Simulation summary

When Nb<sub>6</sub>Mn<sub>6</sub>BeSi<sub>3</sub>As<sub>2</sub> (space group P3, #143) is calculated with r²SCAN, the density is 7.22 g/cc, the cohesive energy is 5.05 eV/atom and the density of states at the Fermi energy is 0.354 per eV per atom.